formula	space group	functional	remark	E$_{form}$ [eV atom⁻¹]
NbAu	Cmme	LDA	doubtful: it includes the strain energy of another functional's geometry	-0.12
Pd$_2$AuInSn	P3m1	optB88-vdW	-	-0.36
Ti$_4$AuInC$_2$	P$\bar{6}$m2	BEEF-vdW	-	-0.65
HfRuFe4	F-43m	HSE06	-	-0.18
Mg3Zn2S2SeTe2	Cm	PBEsol	-	-0.87
MgZn3Se2Te2	P3m1	r²SCAN	-	-0.77
ScInW2O8	P-3m1	LDA	doubtful: it includes the strain energy of another functional's geometry	-2.49
Cd$_2$Al	P$\bar{6}$2m	r²SCAN	-	0.18
IrRuCuAl	F$\bar{4}$3m	WC	-	-0.20
ordered HgSi$_{0.25}$Ge$_{0.75}$	R3m	PBEsol	-	0.26
ordered Zr$_{0.5}$Ti$_{0.5}$N	P$\bar{6}$	optB86b-vdW	-	-1.56
KAgF2	R-3m	vdW-DF2	-	-2.22
ScB$_3$N$_4$	P$\bar{4}$m2	r2SCAN+D3(BJ)	-	-0.99
TiInSeS	R3m	r2SCAN+SOC	-	-1.07
Ca$_5$Pd	P$\bar{6}$2m	HSE06	-	-0.03
La$_3$Al$_4$Ge$_2$	P$\bar{6}$2m	SCAN+rVV10	-	-0.65